Simulation summary

Calculations on a Ga atom (bonded to 4 O; 1.84 Å from the defect) at an O vacancy (charge 0; the missing O was bonded to 1 In, 2 Ga and 1 Zn; nearest metals Zn at 1.7 Å, Ga at 1.8 Å, Ga at 1.9 Å, In at 2.5 Å and Zn at 3.7 Å) in a-InGaZnO₄ (low density, 5.24 g/cc) with LAK on r2SCAN geometries (remark: such values missed their lab check; a learned potential made the glass) yield a ⁷¹Ga C_Q of -12.0 MHz.